Formula	Symmetry	System	Functional	Remark	Result
InGaZnO$_4$ in the amorphous state	-	O atom (bonded to 3 In and 1 Ga at 1.83 to 2.27 Å), sample 5, generated by quenching, no defect introduced	LAK on r2SCAN geometries	such values missed their lab check; a learned potential made the glass	quadrupole coupling C_Q of ¹⁷O -2.06 MHz
the reaction Ru(dmbd)(CO)3* → Ru(dmbd)(CO)2* + CO* on Ru(0001)	-	dmbd: 2,3-dimethylbutadiene	rev-vdW-DF2	-	Ru-C distance in the transition state (breaking bond) 2.49 Å; magnitude of the transition state's imaginary frequency (rigid slab) 70 cm-1; net Bader charge on the adsorbate in the transition state -1.17 e; zero-point correction to the forward barrier 0.03 eV
MoO$_2$Cl$_2$ adsorbed on aminated monoclinic HfO$_2$ (001) with surface densities of 3.8 bridging NH$_2$ and 3.8 bridging OH per nm²	-	0.95 intact molecules per nm²	r2SCAN+rVV10	the surface is metastable, as it has a lower form	deformation energy of the surface 0.82 eV; deformation energy of the adsorbate 1.95 eV; interaction energy of the deformed adsorbate and surface -4.70 eV; nonlocal dispersion term of the adsorption energy -0.53 eV; zero-point energy change on adsorption 0.03 eV; highest harmonic wavenumber of the adsorbate 997 cm-1
diamond cubic Si	Fd-3m	Mg on Si's site, charge +1, spin 3/2, about Td symmetry, nucleus: Mg with 4 Si at 2.59 to 2.62 Å, part of the defect and with the most spin	HSE06	the isotropic part lacks core polarization	isotropic ²⁵Mg hyperfine coupling a 5.49 MHz; axial ²⁵Mg hyperfine coupling b (A∥ = a + 2b) 0.00 MHz
OH-terminated amorphous SiO$_2$ (4.1 OH nm⁻²)	-	reaction [C2H3O2]* + Ru(dmbd)(CO)3 → [C2H3O2]Ru(dmbd)(CO)2* + CO (Ru(dmbd)(CO)3 = tricarbonyl(2,3-dimethylbutadiene)ruthenium) at a full inhibitor layer of acetic acid (bound by AcOH + OH* → C2H3O2* + H2O; 3.4 per nm²), A = 1.45 nm² per cell	optB88-vdW//r2SCAN+rVV10	not checked against measurements; an unconfirmed saddle; one patch of a glass that a learned potential made; the slab has a lower form	transition-state energy (relative to the separated reactants) 0.66 eV; activation barrier (from the adsorbed state) 1.62 eV
cubic Mo	Im-3m, #229	Zr_Mo at the unstable stacking fault along the 1/2[11-1] slip path on (112)	r²SCAN	not checked against measurements	segregation energy (on the site nearest the fault plane, negative if bound) -0.353 eV